First-principles data

| formula | symmetry | method | change in DFT band gap on going to the half-Heusler structure [eV] | ΔV/V_initial (initial phase → half-Heusler) [%] |
|---|---|---|---|---|
| KMgAs | P4/nmm | the relaxation of a second structure type (r2SCAN+rVV10) | -0.74 | 5.9 |